YInGa2O6 (R3), (10-10) in-plane biaxial strain of +2% by PBE -> lattice constant c 14.53 Å, density 5.936 g/cm³, mean distance to the nearest neighbour 2.063 Å, shortest distance from Ga to its first shell of neighbours 1.994 Å, longest distance from Ga to its first shell of neighbours 2.192 Å, strain normal to the (10-10) plane -1.728 %
Pb6SnS7 (R-3), under uniaxial strain of -1% in the [11-20] direction by PBEsol -> lattice constant c 10.23 Å, density 7.427 g/cm³, mean distance to the nearest neighbour 2.912 Å, shortest distance from S to its first shell of neighbours 2.887 Å, longest distance from S to its first shell of neighbours 2.974 Å, mean transverse strain 0.373 %
AgCu2AuSn2 (I4mm), (100) in-plane biaxial strain of +1% by PBE -> lattice constant c 12.95 Å, density 9.723 g/cm³, mean distance to the nearest neighbour 2.735 Å, shortest distance from Cu to its first shell of neighbours 2.678 Å, longest distance from Cu to its first shell of neighbours 2.972 Å, strain normal to the (100) plane -1.145 %
ordered In0.5Al0.5Sb (P-4m2), under uniaxial strain of -1% in the [100] direction by PBEsol -> lattice constant c 6.365 Å, density 5.048 g/cm³, mean distance to the nearest neighbour 2.711 Å, shortest distance from Al to its first shell of neighbours 2.679 Å, longest distance from Al to its first shell of neighbours 2.687 Å, mean transverse strain 0.274 %
KSc2CuO4 (C2/m), at 2 gigapascals by PBEsol (remark: doubtful) -> lattice constant c 5.462 Å
WS2 (P63/mmc), -2.4% uniaxial strain along [11-20] by PBE+D3(BJ) -> lattice constant c 12.16 Å, density 8.020 g/cm³, mean distance to the nearest neighbour 2.396 Å, shortest distance from W to its first shell of neighbours 2.396 Å, longest distance from W to its first shell of neighbours 2.414 Å, mean transverse strain 0.392 % [measured: unstrained WS2 (C7, P63/mmc): density 7.5 g/cm³; unstrained WS2 (molybdenite, P63/mmc): a = 3.145, c = 12.25 Å]
La2ScAlO6 (I4/m), -1% uniaxial strain along [100] by PBEsol -> lattice constant c 7.871 Å, density 6.277 g/cm³, mean distance to the nearest neighbour 2.028 Å, shortest distance from O to its first shell of neighbours 1.890 Å, longest distance from O to its first shell of neighbours 2.065 Å, mean transverse strain 0.253 %
Al4HfZrC5 (R3m), under uniaxial strain of +1.5% in the [11-20] direction by PBE -> lattice constant c 40.96 Å, density 5.448 g/cm³, mean distance to the nearest neighbour 2.090 Å, shortest distance from C to its first shell of neighbours 1.948 Å, longest distance from C to its first shell of neighbours 2.398 Å, mean transverse strain -0.324 %
Ga2NP (P-4m2), under uniaxial strain of -2.4% in the [100] direction by PBE -> lattice constant c 5.078 Å, density 4.849 g/cm³, mean distance to the nearest neighbour 2.114 Å, shortest distance from P to its first shell of neighbours 2.298 Å, longest distance from P to its first shell of neighbours 2.307 Å, mean transverse strain 0.578 %
Ga3NO3 (P63/m), (10-10) in-plane biaxial strain of -1.2% by PBEsol -> lattice constant c 3.072 Å, density 4.983 g/cm³, mean distance to the nearest neighbour 1.848 Å, shortest distance from Ga to its first shell of neighbours 1.823 Å, longest distance from Ga to its first shell of neighbours 1.892 Å, strain normal to the (10-10) plane 1.222 %
ordered Cs0.5K0.5Br0.5I0.5 (P4mm), (100) in-plane biaxial strain of +1% by PBEsol -> lattice constant c 7.543 Å, density 3.333 g/cm³, mean distance to the nearest neighbour 3.409 Å, shortest distance from Cs to its first shell of neighbours 3.547 Å, longest distance from Cs to its first shell of neighbours 3.786 Å, strain normal to the (100) plane -0.855 %
PbZrO3 (P4mm), (100) in-plane biaxial strain of +1.2% by PBEsol -> lattice constant c 4.302 Å, density 7.904 g/cm³, mean distance to the nearest neighbour 2.124 Å, shortest distance from Zr to its first shell of neighbours 1.959 Å, longest distance from Zr to its first shell of neighbours 2.344 Å, strain normal to the (100) plane -0.821 % [measured: unstrained PbZrO3 (Pbam): density 8.3 g/cm³]
GeSc2Se2Te2 (I-4m2), under uniaxial strain of +1.5% in the [100] direction by r2SCAN -> lattice constant c 11.56 Å, density 5.076 g/cm³, mean distance to the nearest neighbour 2.793 Å, shortest distance from Se to its first shell of neighbours 2.737 Å, longest distance from Se to its first shell of neighbours 2.882 Å, mean transverse strain -0.186 %
Ga2AlN3 (P3m1), (10-10) in-plane biaxial strain of -1.2% by PBE -> lattice constant c 15.33 Å, density 5.154 g/cm³, mean distance to the nearest neighbour 1.924 Å, shortest distance from Ga to its first shell of neighbours 1.942 Å, longest distance from Ga to its first shell of neighbours 1.969 Å, strain normal to the (10-10) plane 0.730 %
ZnSnO2 (P4mm) by PBE+D3(BJ) (remark: doubtful) -> lattice constant c 4.438 Å
Cd2SeS (P-4m2), +1% uniaxial strain along [100] by PBEsol -> lattice constant c 5.915 Å, density 5.254 g/cm³, mean distance to the nearest neighbour 2.563 Å, shortest distance from Cd to its first shell of neighbours 2.541 Å, longest distance from Cd to its first shell of neighbours 2.627 Å, mean transverse strain -0.359 %